Computed values

Task: estimate the r²SCAN+rVV10 result for a free-standing (111) slab of polar orthorhombic (Pca21) HfO2 with 3 cation layers (c as the polar axis, 4 O removed from each side per 45 Å² cell, 2 F added for every O removed) (remark: not checked against measurements; includes the effect of the field from its faces' net charge; it may have no barrier to the lower form; only metastable).
Answer: excess energy per surface area (mean of both faces, relative to the crystal and free HF and H2O at 0 K) -0.845 J/m², energy relative to the bulk monoclinic (P21/c) phase and free HF and H2O at 0 K -349.9 meV per cation, energy change from the bare film (per O replaced by 2 F, taking up HF and giving off H2O, negative if favorable) -1.769 eV and energy above the lowest structure found for this film 88 meV per cation

Task: estimate the HSE06 on r²SCAN+rVV10 geometries result for a free-standing (001) slab of polar orthorhombic (Pca21) Hf0.5Zr0.5O2 with 6 cation layers (polar axis along c, alternating Hf/Zr layers, uptake of 3 H2O per 26 Å² on each face, face polarity labels taken from the as-cut slab) (remark: not checked against measurements; the film left that phase as it relaxed, and what it became depends on the search).
Answer: excess energy per surface area (mean of both faces, relative to the crystal and free H2O at 0 K) -0.430 J/m² and energy relative to the bulk monoclinic (P21/c) phase and free H2O at 0 K -51.3 meV per cation

Q: What does r²SCAN+rVV10 give for a free-standing wurtzite (P6_3mc) GaN(0001) slab with 6 cation layers (2×2 cell (35 Å²), adsorbed ion pairs at 4 per cell, Cl⁻ on the positive face, H⁺ on the negative face) (remark: not checked against measurements; the relaxation didn't fully converge; unsure, as the film's gap is nearly or fully closed in r2SCAN+rVV10; includes the effect of the field from its faces' net charge)?
A: The excess energy per surface area (mean of both faces, relative to the crystal and free HCl at 0 K) is 0.206 J/m², the energy relative to the bulk wurtzite (P63mc) phase and free HCl at 0 K is 37.7 meV per cation and the energy change from the bare film (per pair of charges put on the faces, taking up HCl, negative if favorable) is -3.618 eV.

Task: estimate the LDA on r²SCAN+rVV10 geometries result for a free-standing (011) slab of polar orthorhombic (Pca21) ZrO2 with 6 cation layers (uncapped clean surfaces, c-axis polar) (remark: not checked against measurements; includes the effect of the field from its faces' net charge; it may have no barrier to the lower form; only metastable).
Answer: excess energy per surface area (mean of both faces, relative to the crystal) 1.914 J/m² and energy relative to the bulk monoclinic (P21/c) phase 793.5 meV per cation